- nickel tin antimonide (Ni₂SnSb) (space group P6̄m2), under biaxial strain of +1.5% in the (112̄0) plane: LDA calculated band gap 0.00 eV
- lanthanum scandium aluminum oxide (LaScAl₂O₆) (space group P3̄m1): GW (G0W0@r²SCAN) calculated band gap 5.54 eV
- magnesium mercury zinc telluride (MgHg₂Zn₂Te₅) (space group C222₁): HSE06 calculated band gap 1.16 eV
- Al3 Ca3 Nb1 O14 Sn2 (space group P321): r²SCAN0 calculated band gap 5.97 eV
- rhodium tin telluride (RhSnTe) (space group P2₁/c), 0.5 GPa: M05-2X calculated band gap 2.72 eV
- Zr6GaP2 (space group P-62m), +3% biaxial strain in the (0001) plane, other dimensions held: HSE06 calculated band gap 0.00 eV
- Sr2CaBr6 (space group C2/m): TASK calculated band gap 6.53 eV
- Ge1 Hf1 O8 Si2 (space group P3), under biaxial strain of -1.6% in the (0001) plane: HSE06@PBE calculated band gap 6.46 eV